{"compound": "SbSeI", "space_group": "Pnma", "method": "r2SCAN0", "remark": "the highest of several in any direction", "ω_LO(q → 0) [cm-1]": 240}
{"compound": "rock-salt EuSe", "space_group": "Fm-3m", "lab value": "zone-centre LO phonon 176 cm⁻¹ (cubic, 4.2 K, Raman scattering)", "method": "RPBE", "remark": "the same as its TO mode, since it is a metal in this method", "ω_LO(q → 0) [cm-1]": 119}
{"compound": "cubic BaZrO3", "space_group": "Pm-3m", "method": "revPBE", "remark": "the highest of several", "ω_LO(q → 0) [cm-1]": 644}
{"compound": "YLF (LiYF4)", "method": "r2SCAN", "remark": "the highest of several in any direction", "ω_LO(q → 0) [cm-1]": 597}
{"compound": "CdSiP2 chalcopyrite", "method": "PBE", "remark": "the highest of several in any direction", "ω_LO(q → 0) [cm-1]": 482}
{"compound": "Al2W3O12", "space_group": "Pbcn", "method": "r2SCAN0", "remark": "the highest of several in any direction", "ω_LO(q → 0) [cm-1]": 1099}
{"compound": "Cs2HfF6", "space_group": "P-3m1", "method": "B3LYP", "remark": "the highest of several in any direction", "ω_LO(q → 0) [cm-1]": 518}
{"compound": "rock-salt LaS", "space_group": "Fm-3m", "method": "PBE0", "remark": "the same as its TO mode, since it is a metal in this method", "ω_LO(q → 0) [cm-1]": 265}
{"compound": "xenotime HoPO4", "method": "r2SCANh", "remark": "the highest of several in any direction", "ω_LO(q → 0) [cm-1]": 1208}
{"compound": "PbFCl-type BiOBr", "method": "r2SCAN", "remark": "the highest of several in any direction", "ω_LO(q → 0) [cm-1]": 522}
{"compound": "xenotime YPO4", "space_group": "I41/amd", "method": "r2SCAN+D3", "remark": "the highest of several in any direction", "ω_LO(q → 0) [cm-1]": 1191}
{"compound": "rhombohedral Bi2Te3", "method": "BLYP", "remark": "it relaxed far from the starting structure; the highest of several in any direction", "ω_LO(q → 0) [cm-1]": 126}
{"compound": "ilmenite NiTiO3", "method": "r2SCAN+U", "remark": "the highest of several in any direction; with HSE06's ε∞", "ω_LO(q → 0) [cm-1]": 788}
{"compound": "monazite-type LaVO4", "method": "RPBE", "remark": "the highest of several in any direction", "ω_LO(q → 0) [cm-1]": 887}
{"compound": "powellite (CaMoO4)", "method": "r2SCAN", "remark": "the highest of several in any direction", "ω_LO(q → 0) [cm-1]": 916}
{"compound": "Sc3CrO6", "space_group": "R-3", "method": "HSEsol", "remark": "the highest of several in any direction", "ω_LO(q → 0) [cm-1]": 764}
{"compound": "double perovskite Ba2MgWO6", "space_group": "Fm-3m", "method": "r2SCAN+rVV10", "remark": "the highest of several", "ω_LO(q → 0) [cm-1]": 713}
{"compound": "rock-salt NbC", "space_group": "Fm-3m", "method": "BLYP", "remark": "the same as its TO mode, since it is a metal in this method", "ω_LO(q → 0) [cm-1]": 473}
{"compound": "α-KHF2", "space_group": "I4/mcm", "method": "PBEsol", "remark": "the highest of several in any direction", "ω_LO(q → 0) [cm-1]": 1860}
{"compound": "NaCl-type YbS", "lab value": "zone-centre LO phonon 276 cm⁻¹ (77 K, IR)", "method": "AM05", "remark": "the same as its TO mode, since it is a metal in this method", "ω_LO(q → 0) [cm-1]": 237}
{"compound": "SrFe2As2", "space_group": "I4/mmm", "method": "PBE+U", "remark": "the highest of several in any direction", "ω_LO(q → 0) [cm-1]": 244}
{"compound": "zircon-type LuVO4", "method": "PBE+U", "remark": "the highest of several in any direction", "ω_LO(q → 0) [cm-1]": 931}
{"compound": "alpha-MoO3", "method": "RPBE", "remark": "it relaxed far from the starting structure; the highest of several in any direction", "ω_LO(q → 0) [cm-1]": 1015}
{"compound": "cubic SrTiO3", "space_group": "Pm-3m", "method": "revPBE+D3", "remark": "the highest of several", "ω_LO(q → 0) [cm-1]": 761}